Q: What does r2SCAN+SOC give for Fe3Al in Fm-3m (+1.2% biaxial strain in the (111) plane)?
A: The net magnetic moment is 1.88 μB per atom.
Measurements on unstrained Fe3Al (Fm-3m) find a saturation moment per atom of 1.3 μB.

Q: What does optB88-vdW give for L12 Pt3Ni (+6.75% [110]/[001] shear strain)?
A: The net magnetic moment is 0.29 μB per atom.

Q: What does DFT (PBEsol) give for InAlP2 in Pmm2?
A: The bulk modulus is 76 GPa.

Task: estimate the DFT (r2SCAN) result for SrAuZnGa in R3m.
Answer: density 7.395 g/cm³, mean distance to the nearest neighbour 2.785 Å, lattice constant a 4.448 Å, lattice constant c 16.50 Å and mean distance from the Au site to its 6 nearest neighbours 2.685 Å

Q: What does r2SCAN+D3(BJ)-ATM give for Cu2Al2STe3 in C2, No. 5?
A: The hole mass (harmonic mean over directions) is 0.358 m_e.

Q: What does DFT (r2SCAN) give for Ta2Ge in I4/mmm, No. 139 (lattice fixed to that of Ta2Sn)?
A: The lowest optical phonon at the zone centre (negative if imaginary) is 130.1 cm⁻¹.

Q: What does MACE-MPA-0 (machine-learned potential) give for KCd2InTeSe3 in Cm, No. 8?
A: The volume is 34.0 Å³ per atom.

Q: What does DFT (r2SCAN) give for CdHgZn2Se4 in P-42m, No. 111?
A: The formation energy is -0.66 eV per atom.

Q: What does MACE-MPA-0 (machine-learned potential) give for Z-phase TaCrN in P4/nmm, No. 129?
A: The volume is 11.2 Å³ per atom.

Q: What does DFT (r2SCAN) give for YNi2Si2 in I4/mmm, No. 139 ((110) plane strained biaxially by +1%)?
A: The calculated band gap is 0.00 eV.

Task: estimate the DFT (r2SCAN) result for Cu2AgSbTe4 in C2/m, No. 12 (remark: doubtful: the cell and its end members may not have kept one structure).
Answer: energy of mixing from Ag3SbTe4 and Cu3SbTe4 in the C2/m structure 5.750 meV/atom

Q: What does DFT (r2SCAN) give for WZnAl2 in I-4m2, No. 119 (pressure: 5 GPa)?
A: The change in volume is -2.884 %.